Q: What does DFT (r2SCAN) give for a B-for-Al substitution in scandium trialuminide in Pm-3m (remark: not checked against measurements)?
A: The formation energy relative to the most stable B site in the extreme Al-rich limit, where a native defect has zero formation energy is 0.96 eV, the formation energy relative to the most stable B site in the extreme Sc-rich limit, where a native defect has zero formation energy is 0.09 eV and the relative formation energy of B (most stable site = 0) at chemical potentials midway between the two limits is 0.52 eV.

Q: What does hybrid DFT (HSE06) give for F-doped amorphous In-Ga-O (one F_O, In:Ga = 1:1) (4-fold O site, pre-defect distances 1.98/2.04 Å to Ga and 2.16/2.54 Å to In) (remark: a learned potential made the glass; not checked against measurements; one site in one model)?
A: The (+1/-1) charge transition level below the CBM is -0.81 eV.

Task: estimate the hybrid DFT (HSE06) result for niobium(II) sulfide in P-6m2 (structure optimized with r2SCAN).
Answer: ⟨v_F⟩ 7.10 ×10⁵ m/s

Task: estimate the rev-vdW-DF2 result for an adlayer of CHC on Si-terminated MnP-type RhSi(011) (axes b < a < c) (1.58 nm² cell) (remark: not checked against measurements; the surface itself rearranges).
Answer: E_f per adsorbate at 6.3 nm⁻² (average, referenced to CH4(g) and H2(g)) 3.76 eV and E_f per adsorbate at 10.7 nm⁻² (average, referenced to CH4(g) and H2(g)) 4.02 eV

Q: What does scalar-relativistic LDA give for the isolated neutral He–Al diatomic system (state: lowest found, energy reference: free atoms) (remark: not checked against measurements)?
A: The interaction potential at an internuclear distance of 0.25 Å is 429.2 eV, the interaction potential at an internuclear distance of 0.3 Å is 300.9 eV, the interaction potential at an internuclear distance of 0.35 Å is 223.3 eV, the interaction potential at an internuclear distance of 0.4 Å is 172.3 eV, the interaction potential at an internuclear distance of 0.45 Å is 135.0 eV and the interaction potential at an internuclear distance of 0.5 Å is 106.1 eV.

Q: What does hybrid DFT (HSE06) give for interstitial Ta in cubic dysprosium(III) oxide (using elemental reference phases for the atomic chemical potentials) (remark: a lower state may be missing; a hybrid suits this metal reservoir poorly; the guest's 4f shell is frozen; not checked against measurements)?
A: The formation energy in the +4 charge state with the Fermi level at the valence band maximum is -8.27 eV, the formation energy in the +3 charge state with the Fermi level at the valence band maximum is -5.25 eV, the formation energy in the +2 charge state with the Fermi level at the valence band maximum is -2.11 eV, the formation energy in the +1 charge state with the Fermi level at the valence band maximum is 2.10 eV, the formation energy in the 0 charge state with the Fermi level at the valence band maximum is 6.69 eV and the formation energy in the -1 charge state with the Fermi level at the valence band maximum is 11.78 eV.

Task: estimate the DFT (r2SCAN) result for a Co-for-Mo substitution in molybdenum hemicarbide in Pbcn.
Answer: partial charge on cobalt from Bader analysis 0.41 e, μ(Co) 1.52 μB, Ω_rel -3.5 Å3 and nearest Co–C separation 2.01 Å

Q: What does DFT (r2SCAN) give for an O atom (bonded to 3 Ga; 2.79 Å from the defect) (the higher in coupling of 2 such) at interstitial H (charge -1; as H on metal; nearest metals Ga at 1.5 Å, Ga at 2.3 Å, Ga at 3.0 Å, Ga at 3.4 Å and Ga at 3.5 Å) in Ga2O3 in the amorphous phase (remark: such values missed their lab check; a learned potential made the glass; usually not the lowest form at this charge; includes a lasting rearrangement of the glass)?
A: The C_Q(¹⁷O) is 5.48 MHz and the quadrupolar asymmetry parameter η_Q is 0.35.

Q: What does RPBE on rev-vdW-DF2 geometries give for one Rh atom on a perfect, vacancy-free 1H-TaS2 ML sheet (freestanding) (remark: the same calculation in r2SCAN+rVV10 missed its lab check)?
A: The binding energy at the most stable site, relative to the free atom (positive = bound) is 3.95 eV and the E_TS − E_free atom for penetration through the sheet is -1.03 eV.

Q: What does rev-vdW-DF2 give for solid HfSn(OtBu)6 (molecular crystal structure, sp. gr. P3, primitive cell containing 3 f.u.)?
A: The shortest intermolecular d(Sn···C) is 4.31 Å.

Task: estimate the r²SCAN with HSE06 band edges result for a Sb-for-Zn substitution in zinc(II) selenide (remark: a further charge may be stable).
Answer: highest stable charge state 2 e

Q: What does HSE06 on r²SCAN geometries give for an O atom (bonded to 3 Ga; 2.78 Å from the defect) at interstitial H (charge +1; as a hydroxyl; nearest metals Ga at 2.4 Å, Ga at 2.5 Å, Ga at 2.5 Å, Zn at 2.6 Å and Zn at 2.7 Å) in amorphous gallium zinc oxide with an atomic Ga:Zn ratio of 1:1 (remark: such values missed their lab check; a learned potential made the glass)?
A: The C_Q(¹⁷O) is 4.57 MHz.

Q: What does harmonic transition-state theory on RPBE//rev-vdW-DF2 give for the reaction Ru(tmm)(CO)3* → Ru(CH2C(CH)CH2)(CO)3* + H* on Ru(0001) precovered with 7.5 NH per nm² (1.59 nm² cell, tmm: trimethylenemethane) (remark: may be too fast, as any rise to the separated fragments isn't counted)?
A: The log₁₀ of the reaction probability per gas-surface collision at 300 °C, without blocking by the layer is -13.1.

Task: estimate the DFT (LDA) result for polar orthorhombic (Pca21) HfO2 with La on 6.25% of the cation sites, Sc on 6.25% of the cation sites and compensating vacancies on 3.12% of the O sites (stress-free, one quasi-random Hf28La2Sc2O62 cell, uniform polarization reversal through the tetragonal structure) (remark: not checked against measurements; the tetragonal structure is no minimum here, so the path may pass by others).
Answer: energy barrier to polarisation reversal, ΔE_b 62.4 meV per formula unit, E_reversed − E_initial (dopants fixed in place) 40.0 meV per formula unit and P_s along c (ΔP/2) 46.9 μC/cm²

Task: estimate the B2GP-PLYP-D3(BJ)//ωB97X-D3(BJ) result for the dissociative attachment process e + RhClBr2 → Br + RhClBr⁻ in the gas phase (remark: not checked against measurements; a ground state's spin is unsure).
Answer: thermodynamic threshold energy at 0 K -1.50 eV

Q: What does DD-RSH-CAM give for a Cu-for-Hf substitution in hafnium zirconate in P-1 (alloy with an ordered atomic arrangement) (remark: a further charge may be stable; this method missed its lab check)?
A: The q_min (lowest stable charge state) is -3 e.

Q: What does ωB97M-V//ωB97X-D3(BJ) give for the gas-phase unimolecular decomposition of the SnH(OH)3 cation to Sn(OH)3 + H⁺ (remark: not checked against measurements)?
A: The ΔE of dissociation at 0 K is 6.13 eV.

Task: estimate the ωB97X-D3(BJ) result for gaseous C2HF5 (name: pentafluoroethane).
Answer: Hirshfeld q_min(F) -0.08 e, highest net charge on an individual fluorine atom from Hirshfeld population analysis -0.07 e, Hirshfeld charge summed over the atoms of the CH moiety 0.18 e and net Hirshfeld charge on the carbon atom carrying no hydrogen atoms 0.19 e

Q: What does rev-vdW-DF2//r²SCAN+rVV10 give for the etch step *GaF2 + *N + HF(g) + HF(g) → *GaF2-F + *N-H + HF(g) (HF splitting its H-F bond over GaF2 and N, with a second HF as the proton's relay) on GaN(0001), with three F for every four top Ga atoms (1.05 nm² surface cell) (remark: not checked against measurements; a barrierless path may exist; a higher saddle may lie on the way; the polar slab has an unscreened field; the saddle covers only a later part of the step)?
A: The intrinsic activation energy (relative to the adsorbed reactant) is 2.03 eV and the transition-state energy vs. reactants at infinite separation is -0.07 eV.

Task: estimate the rev-vdW-DF2 result for the reaction Ir(CH2CHCHCH2)(Cp)* → Ir(Cp)* + CH2CHCHCH2* on Ir(111) (remark: this method puts whole depositions too far uphill).
Answer: ΔE_rxn (species adsorbed separately) -3.13 eV

Q: What does DFT (r2SCAN) give for a Ce-for-Zn substitution in IGZO in R3m?
A: The nearest-neighbour Ce–O distance, charge state +2 is 2.09 Å and the Δr(Ce) from the lattice site, q = +2 is 0.07 Å.

Task: estimate the RPBE on r²SCAN+rVV10 geometries result for the short-circuited TiN(111)/Pca2_1-Hf0.5Zr0.5O2(001)/TiN(111) heterostructure with each electrode terminated by its Ti plane (8 cation planes thick, ordered alloy, rock-salt TiN strained to fit the film, abrupt single-domain model, polarization counted from cubic fluorite, with 1/6 O added for each outermost cation at its top interface, at the bottom electrode) (remark: the same calculation in r2SCAN+rVV10 missed its lab check; sensitive to spin; includes any change in the interface's bonding).
Answer: Φ_n(P away from electrode) − Φ_n(P toward electrode) 0.30 eV

Q: What does r²SCAN+rVV10 give for Ga(NMe2)3 adsorbed on bare bixbyite In2O3(111) (not dissociated, surface concentration 0.56E14 cm-2) (remark: not checked against measurements; the gap nearly closes, so it's sensitive to the cell and method; counts from the monomer, though the vapour can be largely dimers)?
A: The binding energy to the surface (negative if bound) is -3.56 eV.

Q: What does PBE0-D3(BJ)//ωB97X-D3(BJ) give for the protonolysis channel of the gas-phase MoCl4 + (CH3)2NNH2 reaction leading to Mo(CH3N(CH3)NH)Cl3 + HCl (remark: the same calculation in ωB97M-V missed its lab check on activation energies; the saddle lies below the separated products)?
A: The activation enthalpy at 298 K relative to the separated reactants on the triplet surface is -33.3 kJ mol⁻¹.

Q: What does r²SCAN+rVV10//rev-vdW-DF2 give for the reaction Al(CH3)F* → Al(CH3)* + F* on Al/Rh-terminated RhAl(110) (remark: this method puts whole depositions too far uphill)?
A: The ΔE_rxn (species adsorbed separately) is 0.70 eV.

Q: What does r²SCAN ΔSCF on r²SCAN+rVV10 geometries give for a C atom (in C4H12N2Zr; bonded to 3 H and N; one of 4 alike) of the adsorbed product of the step O-H* + O-Zr(NMe2)3* → (O)2Zr(NMe2)2* + HNMe2 (earlier: Zr(NMe2)4 binds at O-H and loses NMe2 as HNMe2) on hydroxylated α-Al2O3(0001), with 15.3 bridging OH per nm² (coverage 0.73 per nm²) (remark: not checked against measurements; the product may have lower forms)?
A: The ΔBE(C 1s) relative to C bound to 3 H and N in Zr(NMe2)4(g) is -1.21 eV, the initial-state effect on the C 1s XPS shift from C bound to 3 H and N in the free Zr(NMe2)4 molecule is -0.48 eV and the final-state (screening) part of the C 1s shift (relative to C bonded to 3 H and N in gaseous Zr(NMe2)4) is -0.73 eV.

Q: What does DFT-PBEsol give for diffusion of the Al self-interstitial along the coincidence interface of Al3Sc(111) with Ti(0001) (1:4 lattice match, 0° rotation, strains of -1.6% and -1.6% in Ti) (remark: the same calculation in r2SCAN missed its lab check; an idealized interface; metastable, as the host can rebuild around the defect)?
A: The migration energy along [10-1] is 0.08 eV, the migration energy along [-12-1] is 0.08 eV, the minimum migration barrier over directions, relative to the bulk value is 0.04 eV and the migration barrier in the easiest direction minus the bulk's, plus the segregation energy is -0.76 eV.

Task: estimate the PBEsol ΔSCF on r²SCAN+rVV10 geometries result for an N atom (in C6H19HfInN3O2; bonded to 2 C, Hf and In) of the adsorbed product of the step In-O-H* + Hf(NMe2)4 → In-O-Hf(NMe2)3* + HNMe2 (earlier: InMe3 binds at O-H and loses Me as CH4, then H2O replaces the grafted group's Me with OH, releasing CH4 (twice)) on α-cristobalite SiO2(101) with 4.9 single silanols per nm² (coverage 0.61 per nm²) (remark: its lab check passed, but had no case like this; the product may have lower forms).
Answer: N 1s core-level binding energy (CLBE, from the surface's pre-adsorption vacuum level, aligned to one measured peak) 404.58 eV

Task: estimate the ωB97X-D3(BJ) result for an intermediate in the gas-phase reaction Pt(CH3)2(CO)2 + SiH4 → Pt(SiH3)(CH3)(CO)2 + CH4 (S = 0, has the new Pt–Si bond and the Pt–C bond to be cleaved, lacks the other reacting bonds).
Answer: H–C separation for the bond created by the reaction 2.49 Å and Mayer bond order (MBO) of the H–C bond created during the reaction 0.06

Q: What does PBE0-D3(BJ) give for the gas-phase reaction SrMe2 → SrMe + Me?
A: The Sr-C bond distance to the departing ligand in the reactant complex is 2.516 Å, the Wiberg-Mayer bond order to the leaving group (total) is 0.46, the relaxed bond stiffness (inverse compliance) of the bond being cleaved is 93 N/m, the QTAIM charge of the leaving ligand in the reactant is -0.75 e and the electronic dissociation energy to unrelaxed fragments is 235 kJ mol⁻¹.

Task: estimate the r²SCAN+rVV10 result for BuNH2 adsorbed on β-Si3N4(0001) with 6.0 NH2 and 6.0 NH per nm² (not dissociated, surface concentration 0.67E14 cm-2) (remark: not checked against measurements).
Answer: binding energy to the surface (negative if bound) -0.52 eV

Task: estimate the r²SCAN+rVV10 result for cerium-doped HfO2 in the polar Pca2_1 phase, Ce on 3.12% of cation sites (σ = 0, Hf31CeO64 SQS (one configuration), lowest path found for P reversal of 32 f.u., no constraint on the path).
Answer: volume per cation site at the transition state 33.13 Å3 and theoretical band gap (at the transition state) 2.49 eV